First-principles data

DFT (r2SCAN) predicts that tetragonal YNbO4 in I41/a (+2.4% biaxial strain in the (001) plane, other dimensions held) (remark: without LO-TO splitting) has a highest optical phonon frequency at Γ of 782 cm⁻¹. In experiments on unstrained YNbO4 (M fergusonite (monoclinic), C2/c), the highest zone-centre phonon is 832 cm⁻¹ (Raman-active modes only, Raman spectroscopy). DFT (PBEsol) gives monoclinic Pd5Sn intermetallic in C2/m, monoclinic a DOS within ~0.2 eV of EF of 0.592 states/eV per atom, an isotropic shear modulus μ (Hill approximation) of 52.58 GPa, a Hill Young's modulus EH of 144.4 GPa, a Voigt-Reuss-Hill Poisson ratio ν_VRH of 0.373, an isotropic aggregate VP of 4.689 km/s and a transverse sound velocity vt of the polycrystalline aggregate of 2.111 km/s.